Simulation summary

Compound	Space group	System	Theory	Result
Nb3Mo2	I4/mmm	-	HSE	lowest zone-center optical phonon frequency (negative if imaginary) 63.63 cm^-1
NbV2	Fd-3m	-	SevenNet-l3i5 (machine-learned potential)	lowest zone-center optical phonon frequency (negative if imaginary) 67.57 cm^-1
ordered Hg₀.₅Zn₀.₅S	I4̄2d	at 4.5 GPa	DFT-LDA	lowest zone-center optical phonon frequency (negative if imaginary) -27.97 cm^-1
intermetallic CoMo₃	Immm	+1% uniaxial strain along [001]	SevenNet-l3i5 (machine-learned potential)	lowest zone-center optical phonon frequency (negative if imaginary) 71.85 cm^-1
Ga4InAs5	I-4m2	-	PET-OMAD-S (machine-learned potential)	lowest zone-center optical phonon frequency (negative if imaginary) 45.97 cm^-1
intermetallic Y₂Ir₂Ga	Immm	-	r²SCAN	lowest zone-center optical phonon frequency (negative if imaginary) 83.01 cm^-1
tantalum tungsten vanadium germanide (TaWV₂Ge₂)	P4mm	-	r²SCAN	lowest zone-center optical phonon frequency (negative if imaginary) 73.41 cm^-1
Na₆S₂Se	I4/mmm	-	DFT-LDA	lowest zone-center optical phonon frequency (negative if imaginary) 85.13 cm^-1
COSe	R3m	on the lattice of COS	HSE06+D3	lowest zone-center optical phonon frequency (negative if imaginary) 86.21 cm^-1
barium chromium fluoride (BaCrF₆)	R3̄m	at 12 GPa	CHGNet 0.3.0 (machine-learned potential)	lowest zone-center optical phonon frequency (negative if imaginary) -78.97 cm^-1
RbCsCaH4	I4mm	-	r²SCAN+D3(BJ)	lowest zone-center optical phonon frequency (negative if imaginary) 55.25 cm^-1; ε_∞ (isotropic average) 2.939; static refractive index n(0) averaged over directions 1.714; refractive index difference n_e − n_o -0.013
ordered SrLiSi₀.₅Ge₀.₅	P4mm	-	GGA-PBEsol	lowest zone-center optical phonon frequency (negative if imaginary) 94.35 cm^-1
nickel boride (NiB₂)	P6₃/mmc	-	HSE	lowest zone-center optical phonon frequency (negative if imaginary) 201.6 cm^-1
ScGaAlN3	I4mm	at 7.5 GPa	r²SCAN	lowest zone-center optical phonon frequency (negative if imaginary) 156.1 cm^-1; average lattice thermal conductivity at 300 K 8.323 W/(m·K); lattice thermal conductivity κ_⊥ (normal to c) at 300 K 9.442 W/(m·K); lattice thermal conductivity in the c direction at 300 K 6.083 W/(m·K); lattice thermal conductivity (κ_xx + κ_yy + κ_zz)/3 at 300 K with one isotope per element 8.340 W/(m·K)
Li₃PSe₄	I4̄2m	-	r²SCAN	lowest zone-center optical phonon frequency (negative if imaginary) 56.09 cm^-1
Mn4Pd3Fe	P4/mmm	-	PET-OMat-S (machine-learned potential)	lowest zone-center optical phonon frequency (negative if imaginary) 71.14 cm^-1
K2Na2MgZn3P4	Fmm2	+2% uniaxial strain along [100]	MACE-MPA-0 (machine-learned potential)	lowest zone-center optical phonon frequency (negative if imaginary) 82.48 cm^-1
intermetallic RhPb₂	Fm3̄m	-	HSE	lowest zone-center optical phonon frequency (negative if imaginary) 101.5 cm^-1
W₂TiSiC₄	P3m1	+1% biaxial strain in the (0001) plane	PET-MAD-S 1.6 (machine-learned potential)	lowest zone-center optical phonon frequency (negative if imaginary) 71.01 cm^-1
MgMnC2O6	R-3	-0.5% biaxial strain in the (10-10) plane	HSE	lowest zone-center optical phonon frequency (negative if imaginary) 177.9 cm^-1
MnS2	P-3m1	-	r²SCAN+rVV10	lowest zone-center optical phonon frequency (negative if imaginary) 264.9 cm^-1
strontium gold copper germanide (SrAuCuGe₂)	I4̄m2	-	r²SCAN	lowest zone-center optical phonon frequency (negative if imaginary) 24.62 cm^-1
CIN	R3m	at 4 GPa	DFT-LDA	lowest zone-center optical phonon frequency (negative if imaginary) 187.2 cm^-1
ordered Sn₀.₁₂₅Ge₀.₇₅Si₀.₁₂₅	I4̄	+1% biaxial strain in the (001) plane	SevenNet-0 (machine-learned potential)	lowest zone-center optical phonon frequency (negative if imaginary) 63.25 cm^-1